{"compound": "Ti2AlN", "space_group": "P63/mmc", "system": "interstitial Rh", "method": "r²SCAN", "local magnetic moment on Rh [Bohr magnetons]": 0, "relaxation volume ΔV_rel [Å³]": 12.2, "shortest rhodium-aluminum distance [angstrom]": 2.25, "shortest rhodium-titanium distance [angstrom]": 2.57}